[r²SCAN on HSE06 geometries] m-ZrO₂, interstitial nitrogen (Nᵢ), charge -2, spin 1/2, about C1 symmetry, nucleus: Zr with 7 O at 2.10 to 2.44 Å and 1 N at 2.17 Å, 2.17 Å from the atom with the most spin (remark: this charge is never the stable one): C_Q(⁹¹Zr) = 26.4 MHz, site spin magnetisation (Voronoi-cell integration) = 0.005 electrons